DFT results

With harmonic transition-state theory on RPBE//rev-vdW-DF2, we obtain for the step in which adsorbed NH2 and adsorbed O react to give adsorbed NH and adsorbed OH on Ni/Si-terminated NiSi(111) (remark: no saddle was found on the path) a 200 °C forward rate constant per site at unit coverages, log10(k/s⁻¹) of 5.2, a 300 °C forward rate constant per site at unit coverages, log10(k/s⁻¹) of 6.4, a 400 °C forward rate constant per site at unit coverages, log10(k/s⁻¹) of 7.2 and a common logarithm of the rate constant of the back reaction in s⁻¹ per site, at 300 °C and unit coverages of 9.1.